Calculated properties

crystal	symmetry	theory	result
Sr3Fe2RhO9	P4/mmm, No. 123	r2SCAN+U	mean Bader charge (Sr) 1.64 e; mean Bader charge (Fe) 1.96 e; mean Bader charge (Rh) 1.76 e; mean Bader charge (O) -1.18 e
YbHf2H7	I4mm, No. 107	r2SCAN meta-GGA	mean Bader charge (Yb) 1.49 e; mean Bader charge (Hf) 1.77 e; mean Bader charge (H) -0.72 e
Ti2MoRh	P4/mmm, No. 123	r2SCAN meta-GGA	mean Bader charge (Ti) 1.27 e; mean Bader charge (Mo) -0.88 e; mean Bader charge (Rh) -1.66 e
C22H28N2O6	P-1, No. 2	r2SCAN+rVV10	mean Bader charge (C) 0.24 e; mean Bader charge (H) 0.16 e; mean Bader charge (O) -1.24 e; mean Bader charge (N) -1.20 e
Ti10NiSnSb4	I422, No. 97	r2SCAN meta-GGA	mean Bader charge (Ti) 0.98 e; mean Bader charge (Ni) -1.52 e; mean Bader charge (Sn) -1.38 e; mean Bader charge (Sb) -1.73 e
Ca4Ni3C5	C2/m, No. 12	r2SCAN meta-GGA	mean Bader charge (Ca) 1.44 e; mean Bader charge (Ni) -0.21 e; mean Bader charge (C) -1.02 e
Sc5CCl8	C2/m	r2SCAN meta-GGA	mean Bader charge (Sc) 1.72 e; mean Bader charge (C) -2.41 e; mean Bader charge (Cl) -0.77 e
Hf2ON2	P1	r2SCAN meta-GGA	mean Bader charge (Hf) 2.51 e; mean Bader charge (O) -1.43 e; mean Bader charge (N) -1.80 e
PrPtAl	Pnma	r2SCAN meta-GGA	mean Bader charge (Pr) 1.48 e; mean Bader charge (Pt) -2.81 e; mean Bader charge (Al) 1.33 e
C20H10Br2N2	C2/c, No. 15	r2SCAN+rVV10	mean Bader charge (C) 0.10 e; mean Bader charge (H) 0.07 e; mean Bader charge (N) -1.26 e; mean Bader charge (Br) -0.05 e
PbHS	P21/c	r2SCAN+rVV10	mean Bader charge (Pb) 1.03 e; mean Bader charge (H) -0.02 e; mean Bader charge (S) -1.02 e
GdCo9Si2	I41/amd, No. 141	r2SCAN meta-GGA	mean Bader charge (Gd) 1.60 e; mean Bader charge (Co) -0.21 e; mean Bader charge (Si) 0.15 e
AgZr4Se8	R-3m, No. 166	r2SCAN+rVV10	mean Bader charge (Ag) 0.47 e; mean Bader charge (Zr) 1.98 e; mean Bader charge (Se) -1.05 e
ScPd6Cu5	Cmmm, No. 65	r2SCAN meta-GGA	mean Bader charge (Sc) 1.64 e; mean Bader charge (Pd) -0.42 e; mean Bader charge (Cu) 0.18 e
Rb3NaCe2Te6	C2/m, No. 12	r2SCAN+rVV10	mean Bader charge (Rb) 0.78 e; mean Bader charge (Na) 0.85 e; mean Bader charge (Ce) 1.72 e; mean Bader charge (Te) -1.10 e
Tl3AgPu2Se6	C2/m, No. 12	r2SCAN+rVV10	mean Bader charge (Tl) 0.55 e; mean Bader charge (Ag) 0.44 e; mean Bader charge (Pu) 1.78 e; mean Bader charge (Se) -0.94 e